First-principles data

[PBEsol ΔSCF on r2SCAN+rVV10 geometries] α-cristobalite SiO₂(101) slab terminated by 2.4 Me3SiO and 2.4 OH groups per nm² of surface, C atom (in a molecule with no bond to the surface; bonded to 2 C and N) of intact adsorbed aniline, θ = 0.61 nm⁻² (remark: not checked against measurements; one of several forms of this termination): core-level C 1s binding-energy shift (relative to C bonded to N and 2 C in gaseous aniline) = -0.99 eV